formula  symmetry  system  functional  result
SrSiV2O8  P-3  -  HISS  calculated lowest direct bandgap 5.234 eV; hole eff. mass (directional harmonic avg.) 1.653 m0
SrAuP (strontium gold phosphide)  P213, #198  (001) facet, 6.5 Å thick layer  HISS  calculated lowest direct bandgap 1.055 eV